DFT results

r2SCAN gives the (311) surface plane of Ra2TiSnO6 (space group Fm-3m) an ionization energy of 4.77 eV. r2SCAN gives the (11-20) surface plane of BaTeO3 (space group R3m) an ionization energy of 4.01 eV. r2SCAN gives Mg4RhPd (space group P4/nbm) an electrical resistivity of a square nanowire 8 nm wide at 300 K (r2SCAN, with any SOC correction) of 21.8 μΩ-cm, an electron momentum relaxation time at 300 K (Drude model) of 23.0 fs, an electrical resistivity due to phonon scattering at 77 K in the Ziman approximation, using r2SCAN with any correction for spin-orbit interaction of 0.88 μΩ-cm, an intraband plasma energy at the r2SCAN level of 5.95 eV, a phonon-limited TCR at 300 K (r2SCAN, including any SOC correction) of 0.368 % per K and a ρ_max/ρ_min over directions (r2SCAN, SOC-corrected where applicable) of 2.11. r2SCAN gives the (100) surface plane of Li3Hg (space group Pm-3m) a surface formation energy of 0.57 J/m2. Boltzmann equation in r²SCAN predicts that CsNaCaI3Br (space group Pnma) (temperature: 300) has a mean phonon thermal conductivity at 300 K calculated with the r2SCAN functional of 0.36 W/(m·K), a lowest directional κL at 300 K (r2SCAN, phonon BTE) of 0.19 W/(m·K), a max/min LTC anisotropy at 300 K (DFT-r2SCAN + BTE) of 3.09, a r2SCAN Boltzmann-equation mean phonon linewidth relative to frequency at 300 K of 6.30 % and a fractional contribution of intermode tunnelling to κph at T = 300 K from the phonon Boltzmann equation in r2SCAN of 31.00 %. r²SCAN+rVV10 predicts that TmCuZnS3 (space group P-1) (remark: 4f moments left out) has a net spin moment of 0.00 Bohr magnetons per atom. HSE06 gives V2SiO4 (space group Fd-3m) (temperature: 300) (remark: without scattering by spins) a largest eigenvalue of the κl tensor at 300 K (HSE06 + BTE) of 32.77 W/(m·K), a directionally averaged lattice thermal conductivity κL of the isotopically pure crystal at 300 K from the HSE06 phonon BTE of 32.83 W/(m·K), a BTE-calculated a-axis lattice thermal conductivity κL at T = 300 K at the HSE06 level of 32.77 W/(m·K), a phononic thermal conductivity κph parallel to the crystallographic b axis at 300 K from the BTE at the HSE06 level of 32.77 W/(m·K) and a κL,c (300 K, BTE, HSE06) of 32.77 W/(m·K). r2SCAN predicts that YSn (space group Cmcm) has a bulk modulus B0 of 70 GPa. r2SCAN gives ScBeB (space group P63/mmc) a bulk modulus B0 of 134 GPa. r2SCAN predicts that T′-La2PdO4 (space group I4/mmm) has a net spin moment of 0.00 Bohr magnetons per atom. HSE06 predicts that TlCuHfSe3 (space group Cmcm) (temperature: 300) has a largest eigenvalue of the κl tensor at 300 K (HSE06 + BTE) of 1.14 W/(m·K), a directionally averaged lattice thermal conductivity κL of the isotopically pure crystal at 300 K from the HSE06 phonon BTE of 0.77 W/(m·K), a relative weight of the four-phonon channel in the scattering of phonons that carry heat, from HSE06-based Boltzmann transport at 300 K of 23.0 %, a phonon mean free path at 50% cumulative lattice thermal conductivity at 300 K (BTE, HSE06) of 3.0 nm, a BTE-calculated a-axis lattice thermal conductivity κL at T = 300 K at the HSE06 level of 1.14 W/(m·K) and a phononic thermal conductivity κph parallel to the crystallographic b axis at 300 K from the BTE at the HSE06 level of 0.28 W/(m·K). r2SCAN gives LN-type ZnTiO3 an e33,max of 3.12 C/m², a d33,max of 20.0 pC/N, a highest longitudinal piezoelectric g constant of 53.9 mV m/N, a largest shear component of the piezoelectric tensor dij of 38.5 pC/N, a hydrostatic piezoelectric coefficient dh of 8.8 pC/N and a maximum thickness-mode coupling k_t² for longitudinal bulk acoustic waves of 11.1 %.